[r²SCAN] (Nb0.25Sb0.75)2O5 [C2/c, No. 15], random alloy: cell volume per atom = 12 Å3/atom
[r2SCAN+rVV10 with HSE06 band edges] LaBi3Te6 [P2_1/m, No. 11], Vac_Bi, 2e site (0.6, 0.25, 0.15): (−/+) transition level above the valence band = 0.17 eV, (−/+) transition level below the conduction band = 0.96 eV, (3−/−) transition level above the valence band = 0.41 eV, (3−/−) transition level below the conduction band = 0.71 eV
[r²SCAN] Ru2HfSi [Fm-3m, No. 225], (111) face, terminated by a half layer of Hf over Ru: γ_surf = 3.0 J m-2
[HSE] Ca2Ni3O8 [C2/m, No. 12], (310) face, terminated by O over O and Ni, from the bulk band edges: E_vac − E_CBM = 4.2 eV